Simulation summary

ordered Ba0.5Sr0.5PbO3 (Pmc2_1) by DFT (r2SCAN) → oxygen 2p occupation number per atom 5.1, occupied O 2p band centre relative to the VBM -1.34 eV
SnIrHo (P-62m) by DFT (r2SCAN) → average Bader charge of Ho 1.62 e, average Bader charge of Ir -1.74 e, average Bader charge of Sn 0.12 e
Li8SbS6 (R-3) by DFT (r2SCAN) → electron band mass 2.70 m_e
Pd4Mg4Y3 (Immm) by DFT (r2SCAN) → C11 95.1 GPa, C12 67.2 GPa, C13 73.8 GPa, C22 98.6 GPa, C23 55.6 GPa, C33 91.6 GPa
PuFeCsS3 (P2_1/m) by r²SCAN+rVV10 → average Bader charge of Cs 0.82 e, average Bader charge of Fe 0.92 e, average Bader charge of Pu 1.82 e, average Bader charge of S -1.19 e
IrV2Ti8 (C2/m), iridium-193 Mössbauer spectra by DFT (r2SCAN) → isomeric shift of iridium referred to Ir metal 2.01 mm/s
CuTlTe (P-6m2) by r²SCAN+rVV10 → average interband ε₂ between 800 and 2500 nm 0.36
La8SiBi3Te4 (R-3m) by r²SCAN+rVV10 → E_form -1.54 eV per atom